GaSi2P in R3m, #160 | r2SCAN, averaged at 300 K | mean hole mass 0.32 mₑ
Ba2W3P3 in P-6m2, #187 | GGA-PBE | net magnetic moment 0.00 μB/atom
LiSi7S in P-3m1 | r2SCAN+rVV10 | electron mass in the lightest direction 0.25 mₑ | electron mass in the heaviest direction 13.79 mₑ | density-of-states mass of the electrons 2.11 mₑ | electrons' distance to the next band at their edge 0.19 eV | electrons' least distance to the next band, among the states near their edge 0.14 eV | distance from the electrons' edge to the other spin's 0.00 eV
KGaSnO4 in C2/m, #12 | r²SCAN | net magnetic moment 0.00 μB/atom
BaNiSi3 in I4mm | phonons alone in r2SCAN, at 300 K | mean free path of electrons at 300 K in r2SCAN 6.2 nm
Be3As2 in I-42d | r2SCAN+rVV10 | formation energy -0.17 eV/atom
BiSbCl4 in I4, #79 | r2SCAN+rVV10 | density 4.64 g/cm³ | energy above competing phases 143 meV/atom | cohesive energy 2.68 eV/atom
GeIrSe in P2_1/c, #14 | r2SCAN+rVV10 | volume 17.9 Å³/atom
BaCu2Ge2 in I4/mmm, #139 | isotropic Eliashberg theory in PBEsol | superconducting temperature by isotropic Eliashberg theory 0.6 K
ScZrTc2 in Fm-3m, #225 | r²SCAN | net magnetic moment 0.00 μB/atom
Ti2O3(C2O4) in P2/m | r2SCAN+rVV10 | lowest optical vibration 151 cm⁻¹ | highest vibration at Γ, with the longitudinal shift 1655 cm⁻¹ | total width of the hyperbolic ranges 859 cm⁻¹ | lowest polar vibration 161 cm⁻¹
Tc5ZnGa3Si6 in P1, #1 | HSE | computed least direct gap 0.84 eV
Rb2PtC2 in P-3m1 | r2SCAN+rVV10 | energy above competing phases -34 meV/atom
half-Heusler MgNiBi in F-43m, #216 | GGA-PBEsol | resistivity at 300 K of a square wire 8 nm wide 21.0 μΩ cm
BaSb4Te3 in P4/mmm | GGA-PBEsol | formation energy -0.23 eV/atom
CaMo2Al4H in I4/mmm | r²SCAN | formation energy -0.26 eV/atom